According to r2SCAN meta-GGA, a free-standing 1.19 nm diameter [0001] nanowire of Al$_{3}$Ni$_{2}$ in #164 (40 atoms per repeat, as Al24Ni16) (remark: this method missed its lab check on elements' work functions) has a work function Φ of 4.58 eV.
At the r2SCAN-D4/SMD//B3LYP-D4 level, Ga–As bond oxidation in Ga(OH)$_{2}$(H$_{2}$O)-AsH$_{2}$ (GaAs cluster model) by aqueous H$_{2}$O$_{2}$ (6 further explicit waters, etchant at 1 mol/L, an alternative to the lowest path found, one-step oxidation) (remark: this method missed its lab check; a closed shell was kept, though an open one is lower; the metal has fewer neighbors than in many solids, so may react far more easily than its film; the metal may hold too few waters; ωB97M-V's barriers on metals are below measured ones) shows an overall free-energy barrier ΔG‡ (25 °C, largest climb from the reactants or any earlier minimum) of 57.3 kJ/mol.
According to r2SCAN on r2SCAN+rVV10 geometries, a C atom (bonded to H, C and N; 2.3 Å above the adsorbate-free surface's top heavy atom) of intact adsorbed imidazole on surface-hydroxylated anatase TiO$_{2}$(001) (4.7 OH_t/nm²) (coverage 0.78 per nm²) (remark: the real surface's full reconstruction is left out) has a Q$_{Bader}$ of C (ground state) of 0.41 e, a C Bader charge (core-hole state, incl. hole charge) of -0.75 e and a Bader electron gain ΔN of the adsorbate in response to core ionization (overestimates the transferred charge) of 0.12.
According to HSE06 on r2SCAN geometries, a Zn atom (bonded to 4 O; 3.55 Å from the defect) at interstitial H (charge +1; as a hydroxyl; nearest metals Zn at 2.4 Å, Ga at 2.4 Å, In at 2.6 Å, In at 2.6 Å and In at 2.7 Å) in amorphous 1:2:1 indium-gallium-zinc oxide (remark: such values missed their lab check; a learned potential made the glass) has a ⁶⁷Zn NMR quadrupolar coupling parameter C_Q of 16.6 MHz.
At the r2SCAN meta-GGA level, an In atom (bonded to 5 O; to 6 O without the defect; 2.28 Å from the defect) at an O vacancy (charge 0; the missing O was bonded to 4 In; nearest metals In at 1.8 Å, In at 2.1 Å, In at 2.3 Å, In at 2.7 Å and Ga at 3.7 Å) in amorphous indium gallium oxide with an atomic In:Ga ratio of 2:1 (remark: not checked against measurements; a learned potential made the glass; with the core hole its sign may differ) shows an initial-state ΔBE(In 1s) vs. the In mean in the defect-free film of 0.28 eV and an initial-state chemical shift of the In 1s XPS binding energy from the same atom's defect-free value of 0.20 eV.
According to PBE0-D3(BJ)/SMD//B3LYP-D4, H$_{2}$O$_{2}$ + F⁻ (aq) oxidation of the Si–C bond of the SiC or SiCO cluster model Si(OH)F$_{2}$–CH$_{2}$SiH$_{3}$ (3 further explicit waters, etchant at 1 mol/L, its parts already together, multistep oxidation) (remark: this method missed its lab check) has an overall free-energy barrier ΔG‡ (25 °C, largest climb from the reactants or any earlier minimum) of 117.1 kJ/mol and a lg(k/s⁻¹) per bond from Eyring theory at 25 °C and c(preassociated etchant) = 1 mol/L of -7.7.
According to HISS + transition-state theory with r2SCAN prefactors, interstitial H in amorphous In-Si oxide (In:Si = 14:1) (152-atom sample no. 3) (remark: a learned potential made the glass; the activation energy is too high, to judge by measurements on In-Ga-Zn oxides) has an activation energy of the defect diffusion coefficient, charge +1, 100–400 °C of 1.28 eV and a lg(D$_{0}$ / cm² s⁻¹), charge state +1, Arrhenius fit over 100–400 °C of -1.3.
According to r2SCAN meta-GGA, an O atom (bonded to 2 Ga and 1 Zn; 2.69 Å from the defect) at an O vacancy (charge +2; the missing O was bonded to 2 Ga and 1 Zn; nearest metals Ga at 1.9 Å, Zn at 2.0 Å, Ga at 2.7 Å, Ga at 3.3 Å and Zn at 3.4 Å) in amorphous gallium zinc oxide with an atomic Ga:Zn ratio of 1:1 (remark: such values missed their lab check; a learned potential made the glass) has an oxygen-17 quadrupolar coupling C_Q of -5.35 MHz and a quadrupolar asymmetry parameter η$_{Q}$ of 0.78.